Computed values

O substituting for C close to the interface of SiO₂ with the polar 4H-SiC surfaces, 4H-SiC(0001̄) C face against SiO₂, interface 2, 6.2 Å into the 4H-SiC, 4 Si nearest neighbours by HISS (remark: one site in one model; shallow levels aren't counted) → favoured charge state with the Fermi energy at the 4H-SiC VBM 2 e, stable charge state for E_F at the 4H-SiC conduction band minimum 0.00 e